Calculations on the reaction Si-O + H2 → Si-H + H-O of one molecule with one Si-O bond in Si32P4O74 model of phosphosilicate glass with one phosphorus atom per eight silicon atoms (at one 1.63 Å bond picked for a low product, with the attacked Si bonded to 4 O, and the leaving O to 2 Si at an angle of 156° to the bond) with r2SCAN+rVV10 (remark: the glass is a bond-switching model) yield a change in zero-point energy on forming the prereaction complex from the gas-phase molecule and the empty glass of 0.15 eV, a change in zero-point energy from the isolated gas molecule and empty glass to the transition state of 0.13 eV and a ZPVE contribution to the reaction energy ΔE_r (w.r.t. the gas-phase reactant and guest-free glass) of 0.25 eV.